compound & system & theory & remark & infrared intensity (per cell, field normal to the surface) [km/mol] \\
\hline
SiO$_{2}$(101) (α-cristobalite, 4.9 single silanols/nm²) & band of the antisymmetric C-H stretch of CH3 bonded to Al (4 modes per cell) at the reacting site after the step Hf-O-H* + AlMe3 → Hf-O-AlMe2* + CH4 (earlier: HfCl4 binds at O-H and loses Cl as HCl, then H2O replaces the grafted group's Cl with OH, releasing HCl (three times)), A$_{cell}$ = 1.6 nm² & r2SCAN+rVV10 & not checked against measurements; the product may have lower forms & 21 \\